With PBE0-D3(BJ)/SMD//B3LYP-D4, we obtain for H3O⁺-promoted hydrolysis of the Ge–O bond of the SiGe oxide model cluster Ge(OH)2F-OSiH3 in water (with 3 extra explicit water molecules and 1 M etchant, via an associative route) (remark: this method missed its lab check; probably too high, as the hydronium must stay beside the bond) a G_rel of the reactant complex (RC) at 25 °C, with the infinitely separated reactants set to zero of 25.1 kJ/mol, an activation free energy from the separated reactants to the first transition state (Ge–O bond formation) at 25 °C of 44.8 kJ/mol, a relative Gibbs energy of intermediate 1 (adduct, 25 °C, separated reactants = 0) of 32.4 kJ/mol, a ΔG‡ of TS2 (2 H transfers) measured from the separated reactants at 25 °C of 47.9 kJ/mol, a Gibbs free energy of the second intermediate (adduct) relative to the separated reactants at 25 °C of 47.2 kJ/mol and a Gibbs free energy of TS3 (Ge-O bond cleavage) relative to the separated reactants at 25 °C of 51.3 kJ/mol.
With ωB97M-V/C-PCM//B3LYP-D4, we obtain for cleavage of the Si–C bond in SiF3-CH3, a molecular model of low-k organosilicate glass, by the OH⁻ ion in water (no further explicit waters, etchant at 1 mol/L, associative path) (remark: this method missed its lab check; with so few waters the separated reactants lie too high, so the etchant seems too reactive) a G_rel of the reactant complex (RC) at 25 °C, with the infinitely separated reactants set to zero of 20.5 kJ/mol, an activation free energy from the separated reactants to the first transition state (Si–O bond formation) at 25 °C of 20.9 kJ/mol, a ΔG of the adduct intermediate with respect to the separate reactants at 25 °C of -131.3 kJ/mol, a Gibbs free energy of TS2 (Si–C bond cleavage with H transfer) relative to the separated reactants at 25 °C of 22.3 kJ/mol and a product-complex free energy at 25 °C, referenced to the free reactants of -184.3 kJ/mol.
Calculations on the aqueous cleavage of the Si-O bond of Si(OH)2-O in the ring Si(OH)2O(SiH2O)3 (a cluster model of SiO2) by F⁻ (with 3 extra explicit water molecules and 1 M etchant, via an associative route) with ωB97M-V/SMD//B3LYP-D4 (remark: this method missed its lab check) yield a G_rel of the reactant complex (RC) at 25 °C, with the infinitely separated reactants set to zero of 16.2 kJ/mol, an activation free energy from the separated reactants to the first transition state (Si–F bond formation) at 25 °C of 27.2 kJ/mol, a ΔG of the adduct intermediate with respect to the separate reactants at 25 °C of 24.5 kJ/mol, a ΔG_TS2 relative to the free reactants (Si-O breaking, T = 25 °C) of 57.9 kJ/mol and a product-complex free energy at 25 °C, referenced to the free reactants of 31.5 kJ/mol.
Calculations on the aqueous cleavage of the Si-Si bond of Si(OH)2F-SiH3 (a cluster model of silicon) by OH⁻ (3 further explicit waters, etchant at 1 mol/L, associative path) with DLPNO-CCSD(T)/CBS//B3LYP-D4 plus ωB97M-V/SMD solvation (remark: this method missed its lab check) yield a G_rel of the reactant complex (RC) at 25 °C, with the infinitely separated reactants set to zero of -22.4 kJ/mol, an activation free energy from the separated reactants to the first transition state (Si–O bond formation) at 25 °C of 28.8 kJ/mol, a relative Gibbs energy of intermediate 1 (adduct, 25 °C, separated reactants = 0) of -23.4 kJ/mol, a Gibbs free energy of TS2 (Si–Si bond cleavage) relative to the separated reactants at 25 °C of 6.8 kJ/mol, a Gibbs free energy of the second intermediate (bond cleaved, new group on the central atom) relative to the separated reactants at 25 °C of -23.5 kJ/mol and a free energy of the H-transfer transition state TS3 relative to the isolated reactants at 25 °C of -20.5 kJ/mol.
With ωB97M-V/C-PCM//B3LYP-D4, we obtain for the aqueous oxidation of the Ge-Si bond of Ge(SiH3)3-SiH3 (a cluster model of SiGe) by HO2⁻ (3 further explicit waters, etchant at 1 mol/L, multistep oxidation) (remark: this method missed its lab check) a G_rel of the reactant complex (RC) at 25 °C, with the infinitely separated reactants set to zero of 24.9 kJ/mol, an IM1 Gibbs energy minus the sum of the isolated reactant Gibbs energies (bond unbroken, T = 25 °C) of -10.6 kJ/mol, a ΔG(INT2) vs. separated reactants (bond broken, site left vacant, 25 °C) of -13.3 kJ/mol, a Gibbs energy of the third transition state relative to the separated reactants (Ge-O forms and O-O breaks, 25 °C) of 24.6 kJ/mol and a product-complex free energy at 25 °C, referenced to the free reactants of -397.1 kJ/mol.
Calculations on the aqueous oxidation of the Si-Ge bond of SiH2(OH)-Ge(SiH3)3 (a cluster model of SiGe) by H2O2 (3 further explicit waters, etchant at 1 mol/L, multistep oxidation) with LC-ωPBE-D3(BJ)/SMD//B3LYP-D4 (remark: this method missed its lab check) yield a G_rel of the reactant complex (RC) at 25 °C, with the infinitely separated reactants set to zero of 23.7 kJ/mol, a relative Gibbs energy of intermediate 1 (adduct, 25 °C, separated reactants = 0) of 80.1 kJ/mol, a Gibbs free energy of the second intermediate (adduct) relative to the separated reactants at 25 °C of 39.1 kJ/mol, a Gibbs energy of the third transition state relative to the separated reactants (Ge-O forms, Si-Ge breaks, O-O breaks and 2 H transfers, 25 °C) of 117.1 kJ/mol and a product-complex free energy at 25 °C, referenced to the free reactants of -407.1 kJ/mol.
With ωB97M-V/SMD//B3LYP-D4, we obtain for the aqueous cleavage of the Ge-Si bond of GeH-Si at a corner of a ten-atom cage cut from silicon and capped with H, as on a (111) face, with Si elsewhere (a cluster model of SiGe) by HF (microsolvated by 3 additional H2O, c(etchant) = 1 mol/L, direct path without an adduct) (remark: this method missed its lab check) a G_rel of the reactant complex (RC) at 25 °C, with the infinitely separated reactants set to zero of 28.5 kJ/mol, a ΔG(separated reactants → TS, 25 °C) for concerted Ge–F formation, Ge–Si cleavage and H transfer of 184.1 kJ/mol and a product-complex free energy at 25 °C, referenced to the free reactants of 37.8 kJ/mol.
With r2SCAN-D4/SMD//B3LYP-D4, we obtain for Si(OH)F2–CH3 + H3O⁺(aq) (Si–C acid hydrolysis, low-k OSG cluster model) (with 3 extra explicit water molecules and 1 M etchant, via an associative route) (remark: this method missed its lab check; probably too high, as the hydronium must stay beside the bond) a G_rel of the reactant complex (RC) at 25 °C, with the infinitely separated reactants set to zero of 27.8 kJ/mol, a ΔG of the adduct intermediate with respect to the separate reactants at 25 °C of 63.0 kJ/mol, a ΔG(TS2) vs. separated reactants (Si–C scission, 3 H transfers, 25 °C) of 171.3 kJ/mol and a product-complex free energy at 25 °C, referenced to the free reactants of -44.8 kJ/mol.
With ωB97M-V/SMD//B3LYP-D4, we obtain for the aqueous cleavage of the Si-O bond of SiF-O at a corner of the cage Si4O6, whose other corners bear H (a cluster model of SiO2) by HF2⁻ (with 3 extra explicit water molecules and 1 M etchant, via an associative route) (remark: this method missed its lab check) a G_rel of the reactant complex (RC) at 25 °C, with the infinitely separated reactants set to zero of 30.5 kJ/mol, an activation free energy from the separated reactants to the first transition state (Si–F bond formation) at 25 °C of 33.2 kJ/mol, a relative Gibbs energy of intermediate 1 (adduct, 25 °C, separated reactants = 0) of -9.6 kJ/mol, a free energy of the second transition state (Si–F bond formation and hydrogen transfer) with respect to the isolated reactants at 25 °C of -2.5 kJ/mol, a Gibbs free energy of the second intermediate (adduct) relative to the separated reactants at 25 °C of -34.0 kJ/mol and a product-complex free energy at 25 °C, referenced to the free reactants of -88.3 kJ/mol.
With LC-ωPBE-D3(BJ)/SMD//B3LYP-D4, we obtain for HCl-induced Si–Si bond scission in the silicon model cluster SiH(SiH3)2–SiH3 in the aqueous phase (3 more waters included explicitly, 1 mol dm⁻³ etchant with its components already associated, proceeds directly with no adduct) (remark: this method missed its lab check) a G_rel of the reactant complex (RC) at 25 °C, with the infinitely separated reactants set to zero of 27.7 kJ/mol, a Gibbs energy of the transition state relative to the separated reactants (Si-Cl forms, Si-Si breaks and H transfer, 25 °C) of 146.7 kJ/mol and a product-complex free energy at 25 °C, referenced to the free reactants of -9.6 kJ/mol.
Calculations on Si–N bond cleavage in SiF3-N(SiH3)2 (a silicon nitride cluster model) by OH⁻ with N(CH3)4⁺ in aqueous solution (extra explicit H2O: 3, etchant: 1 mol/L, preassociated, mechanism: associative) with ωB97M-V/C-PCM//B3LYP-D4 (remark: this method missed its lab check) yield a G_rel of the reactant complex (RC) at 25 °C, with the infinitely separated reactants set to zero of 31.2 kJ/mol, a ΔG of the adduct intermediate with respect to the separate reactants at 25 °C of -97.3 kJ/mol, a Gibbs free energy of TS2 (Si–N bond cleavage with 2 H transfers) relative to the separated reactants at 25 °C of -9.4 kJ/mol and a product-complex free energy at 25 °C, referenced to the free reactants of -112.1 kJ/mol.
With ωB97M-V/SMD//B3LYP-D4, we obtain for the aqueous cleavage of the Y-O bond of Y(OH)2(H2O)-OSi(OH)3 (a cluster model of a silicate of Y) by HF2⁻ (3 further explicit waters, etchant at 1 mol/L, a path on which the metal first binds the new group) (remark: this method missed its lab check; includes the metal's uptake of water; the metal may hold too few waters; forms with a further bridge, which can be much lower, were left out) a G_rel of the reactant complex (RC) at 25 °C, with the infinitely separated reactants set to zero of -70.3 kJ/mol, an activation free energy from the separated reactants to the first transition state (Y–F bond formation) at 25 °C of -65.5 kJ/mol, a Gibbs free energy at 25 °C of intermediate Int1 (after the metal binds a new ligand other than water, before bond cleavage) referenced to the infinitely separated reactants of -94.8 kJ/mol, a Gibbs energy at 25 °C of the second transition state, where the yttrium–fluorine bond forms, referenced to infinitely separated reactants of -70.7 kJ/mol, a G_rel of intermediate 2 after coordination of a new non-water ligand to the metal and before bond cleavage (25 °C, reference: separated reactants) of -111.7 kJ/mol and a Gibbs free energy of TS3 (2 H transfers) relative to the separated reactants at 25 °C of -87.2 kJ/mol.
Calculations on HF-induced splitting of Si(OSiH3)2F-OSiH3 (SiO2 model cluster) at its Si–O bond with H3O⁺ as co-reactant under aqueous conditions (extra explicit H2O: 3, etchant: 1 mol/L, preassociated, mechanism: associative) with PBE0-D3(BJ)/SMD//B3LYP-D4 (remark: this method missed its lab check) yield a G_rel of the reactant complex (RC) at 25 °C, with the infinitely separated reactants set to zero of 34.4 kJ/mol, a Gibbs free energy of the first transition state (Si-F bond formation and H transfer) relative to the separated reactants at 25 °C of 71.8 kJ/mol, a relative Gibbs energy of intermediate 1 (adduct, 25 °C, separated reactants = 0) of 63.4 kJ/mol, a ΔG‡(TS2, H transfer) measured from the separated reactants at 25 °C of 60.1 kJ/mol, a Gibbs free energy of the second intermediate (adduct) relative to the separated reactants at 25 °C of 57.5 kJ/mol and a product-complex free energy at 25 °C, referenced to the free reactants of 33.3 kJ/mol.
With ωB97M-V/C-PCM//B3LYP-D4, we obtain for aqueous-phase scission of the silicon–oxygen bond in Si(OH)F2-OSiH3 (a molecular model for SiO2) by the NH2O⁻ ion (with 3 extra explicit water molecules and 1 M etchant, via an associative route) (remark: this method missed its lab check) a G_rel of the reactant complex (RC) at 25 °C, with the infinitely separated reactants set to zero of -52.8 kJ/mol, a Gibbs activation energy ΔG‡ of TS1 measured from the separate reactants (2 H transfers with formation of the Si-O bond, 25 °C) of -4.2 kJ/mol, a relative Gibbs energy of intermediate 1 (adduct, 25 °C, separated reactants = 0) of -72.0 kJ/mol, a Gibbs energy at 25 °C of the second transition state, where the silicon–oxygen bond forms, referenced to infinitely separated reactants of -17.9 kJ/mol, a Gibbs free energy of the second intermediate (adduct) relative to the separated reactants at 25 °C of -36.4 kJ/mol and a Gibbs free energy of TS3 (Si-O bond cleavage) relative to the separated reactants at 25 °C of 5.1 kJ/mol.
With ωB97M-V/C-PCM//B3LYP-D4, we obtain for the aqueous cleavage of the Ge-F bond of [GeF5-F]²⁻ by water (helped by HF) (3 additional explicit water molecules, 1 M etchant, dissociative pathway) (remark: this method missed its lab check; continuum solvation is poor at so high a charge) a G_rel of the reactant complex (RC) at 25 °C, with the infinitely separated reactants set to zero of 10.4 kJ/mol, a Gibbs energy of the first transition state relative to the separated reactants (Ge-F breaks and H transfer, 25 °C) of 88.3 kJ/mol, a ΔG of INT relative to isolated reactants at 25 °C (bond broken, vacated site empty) of 80.8 kJ/mol and a product-complex free energy at 25 °C, referenced to the free reactants of 25.2 kJ/mol.
With PBE0-D3(BJ)/SMD//B3LYP-D4, we obtain for aqueous-phase scission of the silicon–oxygen bond in Si(OH)3-OSi(OH)3 (a molecular model for SiO2) by the OH⁻ ion (with 4 extra explicit water molecules and 1 M etchant, via an associative route) (remark: this method missed its lab check) a G_rel of the reactant complex (RC) at 25 °C, with the infinitely separated reactants set to zero of -40.8 kJ/mol, a Gibbs activation energy ΔG‡ of TS1 measured from the separate reactants (2 H transfers with formation of the Si-O bond, 25 °C) of 25.5 kJ/mol, a ΔG of the adduct intermediate with respect to the separate reactants at 25 °C of 3.2 kJ/mol, a ΔG_TS2 relative to the free reactants (Si-O breaking, T = 25 °C) of 22.6 kJ/mol and a product-complex free energy at 25 °C, referenced to the free reactants of -21.1 kJ/mol.
With PBE0-D3(BJ)/SMD//B3LYP-D4, we obtain for the aqueous cleavage of the Si-O bond of Si(OSiH3)(CH3)2-OSiH3 (a cluster model of a low-k organosilicate) by H3PO4 (3 further explicit waters, etchant at 1 mol/L, direct path with no adduct) (remark: this method missed its lab check) a G_rel of the reactant complex (RC) at 25 °C, with the infinitely separated reactants set to zero of 25.7 kJ/mol, a Gibbs free energy of the transition state (Si–O formation, Si–O cleavage and 4 H transfers) relative to the separated reactants at 25 °C of 94.3 kJ/mol and a product-complex free energy at 25 °C, referenced to the free reactants of 13.4 kJ/mol.
Calculations on the aqueous cleavage of the Si-O bond of Si-OH at a corner of the cube Si8O12, whose other corners bear H (a cluster model of SiO2) by HF2⁻ (with 3 extra explicit water molecules and 1 M etchant, via an associative route) with ωB97M-V/C-PCM//B3LYP-D4 (remark: this method missed its lab check) yield a G_rel of the reactant complex (RC) at 25 °C, with the infinitely separated reactants set to zero of 19.9 kJ/mol, a ΔG of the adduct intermediate with respect to the separate reactants at 25 °C of 11.8 kJ/mol, a ΔG_TS2 relative to the free reactants (Si-O breaking, T = 25 °C) of 59.8 kJ/mol and a product-complex free energy at 25 °C, referenced to the free reactants of -24.6 kJ/mol.
With ωB97M-V/C-PCM//B3LYP-D4, we obtain for the aqueous cleavage of the Si-O bond of Si(OH)3-OH by H2O2 (keeping its O-O bond) (3 further explicit waters, etchant at 1 mol/L, associative path) (remark: this method missed its lab check) a G_rel of the reactant complex (RC) at 25 °C, with the infinitely separated reactants set to zero of 15.4 kJ/mol, a relative Gibbs energy of intermediate 1 (adduct, 25 °C, separated reactants = 0) of 78.2 kJ/mol, a Gibbs free energy of the second intermediate (adduct) relative to the separated reactants at 25 °C of 63.5 kJ/mol, a ΔG(separated reactants → adduct IM3) at 25 °C of 62.0 kJ/mol, a Gibbs free energy of TS3 (Si-O bond cleavage) relative to the separated reactants at 25 °C of 62.8 kJ/mol and a product-complex free energy at 25 °C, referenced to the free reactants of 27.6 kJ/mol.
Calculations on the aqueous cleavage of the Hf-O bond of Hf(OH)3-OY(OH)2(H2O) (a cluster model of doped or mixed HfO2) by HF with H3O⁺ (3 extra explicit H2O, [preassociated etchant] = 1 M, via initial coordination of the entering group to the metal) with ωB97M-V/SMD//B3LYP-D4 (remark: this method missed its lab check; includes the metal's uptake of water; the metal may hold too few waters; forms with a further bridge, which can be much lower, were left out) yield a G_rel of the reactant complex (RC) at 25 °C, with the infinitely separated reactants set to zero of -195.9 kJ/mol, an activation free energy from the separated reactants to the first transition state (Hf–F bond formation) at 25 °C of -163.6 kJ/mol, a Gibbs free energy at 25 °C of intermediate Int1 (after the metal binds a new ligand other than water, before bond cleavage) referenced to the infinitely separated reactants of -238.1 kJ/mol, a ΔG‡ of TS2 (2 H transfers) measured from the separated reactants at 25 °C of -188.7 kJ/mol, a G_rel of intermediate 2 after coordination of a new non-water ligand to the metal and before bond cleavage (25 °C, reference: separated reactants) of -200.9 kJ/mol and a Gibbs free energy of TS3 (Hf-O bond cleavage) relative to the separated reactants at 25 °C of -193.7 kJ/mol.
Calculations on the aqueous cleavage of the Si-O bond of Si(CH=CH2)(OH)2-OSiH3 (a cluster model of a low-k film or a silane's monolayer) by HF (with 3 extra explicit water molecules and 1 M etchant, via an associative route) with PBE0-D3(BJ)/SMD//B3LYP-D4 (remark: this method missed its lab check) yield a G_rel of the reactant complex (RC) at 25 °C, with the infinitely separated reactants set to zero of 14.5 kJ/mol, a Gibbs activation energy ΔG‡ of TS1 measured from the separate reactants (2 H transfers with formation of the Si-F bond, 25 °C) of 53.3 kJ/mol, a relative Gibbs energy of intermediate 1 (adduct, 25 °C, separated reactants = 0) of 48.2 kJ/mol, a Gibbs free energy of the second intermediate (adduct) relative to the separated reactants at 25 °C of 47.2 kJ/mol and a product-complex free energy at 25 °C, referenced to the free reactants of 8.6 kJ/mol.
Calculations on the aqueous cleavage of the Ge-Si bond of Ge(OH)3-SiH3 (a cluster model of SiGe) by F⁻ (3 further explicit waters, etchant at 1 mol/L, associative path) with PBE0-D3(BJ)/SMD//B3LYP-D4 (remark: this method missed its lab check) yield a G_rel of the reactant complex (RC) at 25 °C, with the infinitely separated reactants set to zero of 19.0 kJ/mol, an activation free energy from the separated reactants to the first transition state (Ge–F bond formation) at 25 °C of 40.8 kJ/mol, a relative Gibbs energy of intermediate 1 (adduct, 25 °C, separated reactants = 0) of 34.7 kJ/mol, a ΔG_TS2 relative to the free reactants (Ge-Si breaking, T = 25 °C) of 138.1 kJ/mol, a Gibbs free energy of the second intermediate (bond cleaved, new group on the central atom) relative to the separated reactants at 25 °C of 126.1 kJ/mol and a free energy of the H-transfer transition state TS3 relative to the isolated reactants at 25 °C of 128.8 kJ/mol.
With ωB97M-V/SMD//B3LYP-D4, we obtain for aqueous-phase scission of the molybdenum–oxygen bond in MoO2(OH)-OMoO2OH (a molecular model for MoO3) by the OH⁻ ion (hydrolytic pathway, 1 M etchant, 3 added explicit waters) (remark: this method missed its lab check; includes the metal's uptake of water; the metal may hold too few waters; forms with a further bridge, which can be much lower, were left out) a G_rel of the reactant complex (RC) at 25 °C, with the infinitely separated reactants set to zero of -87.9 kJ/mol, a ΔG‡ (Mo–O cleavage, 25 °C, vs. separated reactants) of -63.3 kJ/mol and a product-complex free energy at 25 °C, referenced to the free reactants of -69.2 kJ/mol.
Calculations on the aqueous cleavage of the Si-N bond of Si(OH)3-N(SiH3)2 (a cluster model of silicon nitride) by water (helped by NH3) (3 further explicit waters, etchant at 1 mol/L, associative path) with LC-ωPBE-D3(BJ)/SMD//B3LYP-D4 (remark: this method missed its lab check) yield a G_rel of the reactant complex (RC) at 25 °C, with the infinitely separated reactants set to zero of 8.5 kJ/mol, a Gibbs free energy of the first transition state (Si-O bond formation and H transfer) relative to the separated reactants at 25 °C of 55.5 kJ/mol, a ΔG of the adduct intermediate with respect to the separate reactants at 25 °C of 45.6 kJ/mol, a ΔG(TS2, Si–N cleavage + H transfer) vs. separated reactants at 25 °C of 71.1 kJ/mol and a product-complex free energy at 25 °C, referenced to the free reactants of -3.4 kJ/mol.
Calculations on Ge-H cleavage in GeH(GeH3)2-H by F⁻ (Ge cluster model, aqueous) (microsolvated by 6 additional H2O, c(etchant) = 1 mol/L, direct path without an adduct) with PBE0-D3(BJ)/SMD//B3LYP-D4 (remark: this method missed its lab check) yield a G_rel of the reactant complex (RC) at 25 °C, with the infinitely separated reactants set to zero of 22.0 kJ/mol, a ΔG(separated reactants → TS) at 25 °C for Ge–H rupture accompanied by Ge–F formation and H transfer of 154.1 kJ/mol and a product-complex free energy at 25 °C, referenced to the free reactants of 58.8 kJ/mol.
Calculations on the aqueous cleavage of the Si-O bond of Si(OSiH3)3-OSiH3 (a cluster model of SiO2) by HF2⁻ (3 further explicit waters, etchant at 1 mol/L, associative path) with LC-ωPBE-D3(BJ)/SMD//B3LYP-D4 (remark: this method missed its lab check) yield a G_rel of the reactant complex (RC) at 25 °C, with the infinitely separated reactants set to zero of 40.0 kJ/mol, an activation free energy from the separated reactants to the first transition state (Si–F bond formation) at 25 °C of 62.4 kJ/mol, a relative Gibbs energy of intermediate 1 (adduct, 25 °C, separated reactants = 0) of 43.9 kJ/mol, a Gibbs free energy of the second intermediate (adduct) relative to the separated reactants at 25 °C of 44.1 kJ/mol, a Gibbs free energy of TS3 (Si-O bond cleavage) relative to the separated reactants at 25 °C of 60.8 kJ/mol and a product-complex free energy at 25 °C, referenced to the free reactants of 27.6 kJ/mol.
With PBE0-D3(BJ)/SMD//B3LYP-D4, we obtain for the aqueous cleavage of the Sn-O bond of Sn(OH)3-OSn(OH)3 (a cluster model of SnO2) by water (helped by NH3) (3 further explicit waters, etchant at 1 mol/L, hydrolysis) (remark: this method missed its lab check; includes the metal's uptake of water; the metal may hold too few waters; forms with a further bridge, which can be much lower, were left out) a G_rel of the reactant complex (RC) at 25 °C, with the infinitely separated reactants set to zero of -86.4 kJ/mol, a ΔG‡ (Sn–O cleavage, 25 °C, vs. separated reactants) of -50.9 kJ/mol and a product-complex free energy at 25 °C, referenced to the free reactants of -55.8 kJ/mol.
Calculations on Ge–O bond cleavage by aqueous F⁻ in Ge(OH)2F-OSiH3 (a cluster model of SiGe oxide) (with 3 extra explicit water molecules and 1 M etchant, via an associative route) with PBE0-D3(BJ)/SMD//B3LYP-D4 (remark: this method missed its lab check) yield a G_rel of the reactant complex (RC) at 25 °C, with the infinitely separated reactants set to zero of 8.9 kJ/mol, an activation free energy from the separated reactants to the first transition state (Ge–F bond formation) at 25 °C of 24.5 kJ/mol, a relative Gibbs energy of intermediate 1 (adduct, 25 °C, separated reactants = 0) of -16.3 kJ/mol, a Gibbs energy at 25 °C of the second transition state, where the germanium–oxygen bond forms, referenced to infinitely separated reactants of 13.5 kJ/mol, a Gibbs free energy of the second intermediate (adduct) relative to the separated reactants at 25 °C of 8.2 kJ/mol and a Gibbs free energy of TS3 (2 H transfers) relative to the separated reactants at 25 °C of 37.8 kJ/mol.
Calculations on the aqueous cleavage of the Si-N bond of Si(NH2)F2-NHSiH3 (a cluster model of silicon nitride) by HF with H3O⁺ (3 further explicit waters, etchant at 1 mol/L, its parts already together, associative path) with ωB97M-V/C-PCM//B3LYP-D4 (remark: this method missed its lab check) yield a G_rel of the reactant complex (RC) at 25 °C, with the infinitely separated reactants set to zero of 14.8 kJ/mol, a Gibbs free energy of the first transition state (Si-O bond formation and H transfer) relative to the separated reactants at 25 °C of 20.8 kJ/mol, a relative Gibbs energy of intermediate 1 (adduct, 25 °C, separated reactants = 0) of -15.7 kJ/mol, a ΔG‡ of TS2 (3 H transfers) measured from the separated reactants at 25 °C of -14.5 kJ/mol, a Gibbs free energy of the second intermediate (adduct) relative to the separated reactants at 25 °C of -17.7 kJ/mol and a free energy of the H-transfer transition state TS3 relative to the isolated reactants at 25 °C of -14.7 kJ/mol.
With ωB97M-V/SMD//B3LYP-D4, we obtain for the aqueous cleavage of the Y-O bond of YCl2(H2O)-OY(OH)2(H2O) (a cluster model of Y2O3) by HF (3 further explicit waters, etchant at 1 mol/L, a path on which the metal first binds the new group) (remark: this method missed its lab check; includes the metal's uptake of water; the metal may hold too few waters; forms with a further bridge, which can be much lower, were left out) a G_rel of the reactant complex (RC) at 25 °C, with the infinitely separated reactants set to zero of -116.6 kJ/mol, an activation free energy from the separated reactants to the first transition state (Y–F bond formation) at 25 °C of -95.9 kJ/mol, a Gibbs free energy at 25 °C of intermediate Int1 (after the metal binds a new ligand other than water, before bond cleavage) referenced to the infinitely separated reactants of -133.9 kJ/mol, a ΔG‡ of TS2 (2 H transfers) measured from the separated reactants at 25 °C of -93.6 kJ/mol, a G_rel of intermediate 2 after coordination of a new non-water ligand to the metal and before bond cleavage (25 °C, reference: separated reactants) of -94.4 kJ/mol and a Gibbs free energy of TS3 (Y-O bond cleavage) relative to the separated reactants at 25 °C of -87.7 kJ/mol.
Calculations on the aqueous cleavage of the Si-F bond of Si(OH)3-F by water (helped by F⁻) (with 3 extra explicit water molecules and 1 M etchant, via an associative route) with r2SCAN-D4/SMD//B3LYP-D4 (remark: this method missed its lab check) yield a G_rel of the reactant complex (RC) at 25 °C, with the infinitely separated reactants set to zero of -8.5 kJ/mol, an activation free energy from the separated reactants to the first transition state (Si–O bond formation) at 25 °C of 27.1 kJ/mol, a relative Gibbs energy of intermediate 1 (adduct, 25 °C, separated reactants = 0) of 22.6 kJ/mol, a Gibbs free energy of the second intermediate (adduct) relative to the separated reactants at 25 °C of 29.0 kJ/mol, a Gibbs free energy change from the isolated reactants to the third transition state (coupled Si-F cleavage and H transfer) at 25 °C of 45.2 kJ/mol and a product-complex free energy at 25 °C, referenced to the free reactants of 5.8 kJ/mol.
With ωB97M-V/C-PCM//B3LYP-D4, we obtain for the aqueous cleavage of the Si-H bond of SiF3-H by HF2⁻ (3 further explicit waters, etchant at 1 mol/L, associative path) (remark: this method missed its lab check) a G_rel of the reactant complex (RC) at 25 °C, with the infinitely separated reactants set to zero of 35.4 kJ/mol, a relative Gibbs energy of intermediate 1 (adduct, 25 °C, separated reactants = 0) of -19.8 kJ/mol, a ΔG(TS2) vs. separated reactants (Si–F formation, 2 H transfers, 25 °C) of -0.8 kJ/mol, a Gibbs free energy of the second intermediate (adduct) relative to the separated reactants at 25 °C of -2.6 kJ/mol, a Gibbs energy of the third transition state relative to the separated reactants (Si-H breaks and H transfer, 25 °C) of 6.7 kJ/mol and a product-complex free energy at 25 °C, referenced to the free reactants of -140.4 kJ/mol.